Compound & System & Method & Remark & Result \\
\hline
amorphous indium gallium zinc oxide with an atomic ratio of In:Ga:Zn = 2:1:2 & O atom (neighbours Zn at 1.97 Å (which has 4 O), In at 2.05 Å (4 O), In at 2.17 Å (6 O), Zn at 2.44 Å (5 O); 2.22 Å from the defect) at an O vacancy (charge +2; the missing O was bonded to 2 In, 1 Ga and 1 Zn; nearest metals Zn at 2.0 Å, Ga at 2.5 Å, In at 2.6 Å, In at 2.7 Å and Ga at 2.8 Å), 1 eV broadening, energy scale calibrated to ZnO's measured peak & LAK with a full core hole on r2SCAN geometries & not checked against measurements; a learned potential made the glass & O K-edge XANES peak height (absolute cross section, peak 1 of 3) 0.78 Mb; peak absorption cross section at the oxygen K edge (2nd peak out of 3) 1.00 Mb; photoabsorption cross-section σ at the 3rd of 3 O K-edge peaks 0.43 Mb \\
amorphous InGaZnO4 cooled from the melt at 3 K/ps & O atom (neighbours Ga at 1.82 Å (which has 4 O), Zn at 2.04 Å (4 O), In at 2.15 Å (5 O); 4.0 Å from the defect) at an O vacancy (charge 0; the missing O was bonded to 2 In and 1 Zn; nearest metals Zn at 1.6 Å, In at 1.9 Å, In at 1.9 Å, Ga at 3.3 Å and Zn at 3.6 Å), 1 eV broadening, energy scale calibrated to ZnO's measured peak & r2SCAN with a full core hole & not checked against measurements; a learned potential made the glass & cross-section at the top of the only O K-edge NEXAFS peak 0.95 Mb \\